Simulation summary

1. NiAl2 [Fm-3m, cubic]: PBEsol volume per atom 14.9 A^3/atom
2. Ag7Al [I4/mmm, tetragonal]: HSE06 calculated E_gap 0.00 eV
3. NiIrPt [Imma, orthorhombic], under 4.5 GPa pressure: MACE-MPA-0 (machine-learned potential) volume per atom 13.9 A^3/atom
4. RbCrS2O8 [P-3], on the lattice of KCrS2O8: PBEsol+U+SOC largest on-site spin moment 2.927 Bohr magnetons, max. abs. orbital moment on a single atom 0.037 Bohr magnetons
5. IrCu4Ag [P3m1], +1% uniaxial strain along [11-20]: PBEsol E_strain 0.647 meV per atom, σ (uniaxial, tension positive) 1.558 GPa
6. Mo3InO9 [P6mm]: PBEsol formation energy per atom -1.90 eV atom⁻¹
7. CO [F-43m, cubic]: rev-vdW-DF2 formation energy per atom 2.13 eV atom⁻¹
8. Sr2AuSn [Amm2, orthorhombic], lattice fixed to that of Sr2AuAl: HSE06 bulk modulus B0 39 GPa
9. PbGe4SiN8 [I-4], +1.6% uniaxial strain along [001]: PET-OMat-S (machine-learned potential) volume per atom 12.3 A^3/atom
10. AlGaTe2 [P4/nmm, tetragonal], -1.5% isotropic strain within the (001) plane: HSE06 E_strain 4.132 meV per atom, average in-plane stress (tensile positive) -2.125 GPa
11. CaCoGe [C2/m, monoclinic], under 6 GPa pressure: HSE06 calculated E_gap 0.00 eV
12. CoRhAg14 [Cmmm]: PET-OMat-S (machine-learned potential) lowest optical-branch frequency at the BZ center (negative for an imaginary mode) 62.19 1/cm
13. MnPd10 [C2/m, monoclinic]: PBEsol lattice parameter a 13.94 Å, lattice parameter b 3.865 Å, c 6.113 Å, density 11.70 g/cc, average nearest-neighbour interatomic distance 2.705 Å, conventional unit cell angle β 105.3 deg
14. Au4In [Imma, orthorhombic]: MACE-MPA-0 (machine-learned potential) volume per atom 19.1 A^3/atom
15. Hg2SnSiP4 [Ama2, orthorhombic]: PBEsol formation energy per atom -0.01 eV atom⁻¹
16. RbCrSe2 [R-3m, rhombohedral]: LDA formation energy per atom -0.81 eV atom⁻¹